fcc Ag(110) on top of monoclinic LaTaO4(100); r²SCAN+rVV10 with HSE06 band edges (remark: this method failed a lab check: a barrier's change between two metals on one substrate); n-SBH 1.24 eV; p-SBH 3.75 eV
AlP1−xSbx (x = 0.625)/AlP1−xSbx (x = 0.75) heterostructure on a (001) InP substrate; HSE06 + spin-orbit coupling; conduction band offset ΔEc (positive if lower in AlP0.375Sb0.625) 0.0678 eV; valence band offset ΔEv (positive if lower in AlP0.25Sb0.75) -0.173 eV; calculated band gap Eg of AlP0.375Sb0.625 1.38 eV; calculated band gap Eg of AlP0.25Sb0.75 1.28 eV
orthorhombic GaO2H(100)/monoclinic Ga2O3(100), fit 2; r²SCAN+rVV10; work of separation 0.722 J m-2; shortest film–substrate distance 1.95 angstrom; interface dipole -0.0750 eV
Cmcm YGe3(021) on Fm-3m Ag(111), fit 3; r²SCAN+rVV10; work of separation 1.68 J m-2; shortest film–substrate distance 2.54 angstrom; Φ(YGe3) − Φ(Ag) 0.0545 eV